{"formula": "TlInAl2Po4", "sg": "I422, No. 97", "xc": "DFT-HSE06", "remark": "doubtful: the cell and its end members may not have kept one structure", "excess enthalpy over a mechanical mixture of I4/mcm TlAlPo2 and I4/mcm InAlPo2 [meV/atom]": 1.330}